Computed values

PBEsol ΔSCF on r²SCAN geometries run on baddeleyite (zirconia), calcium dopant on a zirconium site next to hydrogen in an interstitial position (Ca_Zr–H_i), charge -1, atom: O with 3 Zr at 2.10 to 2.21 Å and 1 Ca at 2.29 Å, 2.3 Å from the defect (remark: such values missed their lab check) finished: core-level O 1s binding-energy shift (relative to the same site in the perfect crystal) = -0.56 eV, core-level O 1s binding-energy shift (relative to the mean over O's sites in the perfect crystal) = -0.33 eV
ωB97M-V/SMD//B3LYP-D4 with 12 explicit outer waters run on reaction of [CrO2(OH)2] with C6H8O7 in water to give [CrO2(C6H7O7)(OH)] and H2O, ligand, in any protonation state: citrate (remark: not checked against measurements, and ωB97M-V/SMD's mean absolute error on binding constants is 2.5 log units; a species often fell apart among outer waters) finished: log10 of the equilibrium constant at 25 °C = -3.1, standard Gibbs energy of reaction at 25 °C = 17.5 kJ/mol
rev-vdW-DF2 run on hydroxylated α-Al2O3(0001), with 15.3 bridging OH per nm², band of the Mo-Cl stretch of Cl bonded to Mo (the lower in wavenumber of 2 such; one mode per cell) at the reacting site after the step O-MoCl4* + H2O → O-MoCl3(OH)* + HCl (earlier: MoCl5 binds at O-H and loses Cl as HCl), 1.4 nm² cell (remark: the product may have lower forms) finished: mean length of the stretching bonds = 2.346 Å
r²SCAN run on migration of Se atoms through the bulk rhodium lattice (remark: this method missed its lab check) finished: migration barrier of the pair of substitutional Se and a vacancy on Rh sites = 1.44 eV
transition-state theory with Eckart tunneling on CCSD(T)//ωB97X-D3(BJ) run on protolytic elimination of CH4 from Ti(CH3)Cl3 + HI to form TiCl3I in the gas phase (remark: the same calculation in ωB97M-V missed its lab check on rates; its basis overbinds saddles with such heavy atoms, so the barrier is probably too low) finished: log10 of the rate constant in cm³ molecule⁻¹ s⁻¹ (100 °C, high-pressure limit) = -22.5, log10 of the rate constant in cm³ molecule⁻¹ s⁻¹ (200 °C, high-pressure limit) = -20.6, log10 of the rate constant in cm³ molecule⁻¹ s⁻¹ (300 °C, high-pressure limit) = -19.4, log10 of the rate constant in cm³ molecule⁻¹ s⁻¹ (400 °C, high-pressure limit) = -18.5
HSE06 on r²SCAN+rVV10 geometries run on vacancy-compensated Sr-doped Pca2₁ Hf0.5Zr0.5O2, Sr on 3.12% of cation sites and vacancies on 1.56% of O sites, (111) film at +2% biaxial strain, one quasi-random Zr16Hf15SrO63 cell, uniform polarization reversal through the tetragonal structure (remark: not checked against measurements; the tetragonal structure is no minimum here, so the path may pass by others) finished: switching barrier = 35.2 meV per formula unit
ωB97M-V/SMD//B3LYP-D4 run on intermediate in the aqueous cleavage of the Si-O bond of Si(OH)2-O in the ring Si(OH)2O(SiH2O) (a cluster model of strained SiO2) by H2F3⁻, 3 further explicit waters, etchant at 1 mol/L, associative path; at this point: adduct finished: Si-O Wiberg bond order (bond to the leaving group) = 0.46, intrinsic atomic orbital charge on the central Si = 1.91 e, intrinsic atomic orbital charge on the leaving O = -1.02 e, Si-F Wiberg bond order (new bond) = 0.52
BEEF-vdW on rev-vdW-DF2 geometries run on clean niobium (110) surface, ordered monolayer of the phosphonic acid C8H19O3P (R-PO(OH)2 → RPO3H* + ½ H2, R = octyl), 4.34 molecules per nm², 1 per cell (remark: this kind of calculation missed its lab check; such changes were mostly too negative) finished: change in work function on coating = -2.23 eV
HSE run on V_O near the amorphous-Al2O3/ZnO(11-20) interface, 5.5 Å into the ZnO from interface 1, at a site bonded to 4 Zn (remark: one site in one model) finished: net spin moment (charge state +1) = 1 μB, shortest distance across the vacancy, Zn-Zn (charge state +1) = 3.31 Å, largest Hirshfeld spin of one atom, on Zn (charge state +1) = 0.18 μB
r²SCAN+rVV10//rev-vdW-DF2 run on elementary step CH4* → CH3* + H* on the CH3-precovered (7.4 per nm²) Si-terminated Mo3Si(110) surface, 1.35 nm² cell (remark: the same calculation in rev-vdW-DF2 missed its lab check on clean surfaces' barriers; the layer has a lower arrangement that the search missed; the barrier may be too high, as the path starts above the reactants' lowest state; the layer rearranges into a higher form than its reference, and a lower one may exist) finished: activation barrier from the adsorbed reactant = 1.22 eV, energy of the transition state relative to the gas-phase reactant = 1.09 eV, energy of the transition state less that on the clean surface, both relative to the gas = 0.14 eV
HSE06 ΔSCF on r²SCAN+rVV10 geometries run on OH-terminated α-cristobalite SiO2(101) bearing 4.9 single Si–OH groups per square nanometer, O atom (in CH3AlClO3; bonded to H and O; accepting an H bond from O, donating an H bond to O) of the adsorbed product of the step O-AlMeCl* + O3 → O-AlCl(CH2-OOOH)* (earlier: AlMe2Cl monomer binds at O-H and loses Me as CH4), coverage 0.61 per nm² (remark: not checked against measurements; the product may have lower forms; less sure, as electrons probably drifted into a level that the hole pulls down) finished: core-level O 1s binding-energy shift (relative to O bonded to O in gaseous O3) = -2.09 eV
r²SCAN run on H-decorated V_O near the interface of SiO2 on the polar faces of 4H-polytype SiC, 5.0 Å into the amorphous SiO2 from interface 1, the Si face, (0001), of 4H-SiC against SiO2 (remark: one site in one model; one charge is only metastable; the passivant doesn't stay bonded at the defect; its depth differs with its charge; the same calculation in HSE06 missed its lab check) finished: transition level above valence band of 4H-SiC (+3/+2) = -0.22 eV, transition level above valence band of 4H-SiC (+3/+1) = -1.31 eV, transition level above valence band of 4H-SiC (+2/+1) = -2.40 eV